orthorhombic ScZnVO4 in Imma, S substitutional on O (S(O)) (next to 2 Sc, 1 V and 1 Zn), 1 of 16 replaced by HSEsol -> net spin magnetic moment per cell 8 μB, largest atomic spin magnetic moment 1.653 μB
ordered GaSe0.5S0.5, ultrathin sheet by MS-B86bl -> VBM depth below vacuum 5.89 eV